First-principles data

AgAu4HgSc2Si4 [No. 44] by r2SCAN => average nearest-neighbor distance around Ag (CN = 14) 3.150 angstrom